Simulation summary

Q: What does DFT-HSE06 give for a Pb$_{\mathrm{Ge}}$ center in tetragonal Sr$_{2}$Pt$_{3}$Al$_{4}$Ge (#115) (1 in 4)?
A: The substitution energy is 0.78 eV.